Computed values

Ni3Sb (No. 59) (cell chosen so that a < b) was studied in DFT (r2SCAN) (remark: not checked against measurements), where its Ni s contribution to the projected density of states at the Fermi level equals 4 %, its Ni-p fraction of the projected DOS at the Fermi energy equals 3 %, its Ni d contribution to the projected density of states at the Fermi level equals 79 %, its Sb s contribution to the projected density of states at the Fermi level equals 2 % and its Sb-p fraction of the projected DOS at the Fermi energy equals 12 %. Within DFT (r2SCAN), L12 Mg3In (Pm-3m) (remark: not checked against measurements) is found to have a Mg s contribution to the projected density of states at the Fermi level of 29 %, a Mg-p fraction of the projected DOS at the Fermi energy of 20 %, a Mg d contribution to the projected density of states at the Fermi level of 1 %, an In s contribution to the projected density of states at the Fermi level of 4 % and an In-p fraction of the projected DOS at the Fermi energy of 44 %. MgAl2 (No. 141) was studied in DFT (r2SCAN) (remark: not checked against measurements), where its Mg s contribution to the projected density of states at the Fermi level equals 11 %, its Mg-p fraction of the projected DOS at the Fermi energy equals 7 %, its Mg d contribution to the projected density of states at the Fermi level equals 1 %, its Al s contribution to the projected density of states at the Fermi level equals 19 %, its Al-p fraction of the projected DOS at the Fermi energy equals 59 % and its Al d contribution to the projected density of states at the Fermi level equals 3 %. Li2IrIn (No. 216) was studied in DFT (r2SCAN) (remark: not checked against measurements), where its Li s contribution to the projected density of states at the Fermi level equals 7 %, its Li-p fraction of the projected DOS at the Fermi energy equals 3 %, its Ir s contribution to the projected density of states at the Fermi level equals 7 %, its Ir-p fraction of the projected DOS at the Fermi energy equals 2 %, its Ir d contribution to the projected density of states at the Fermi level equals 39 % and its In s contribution to the projected density of states at the Fermi level equals 5 %.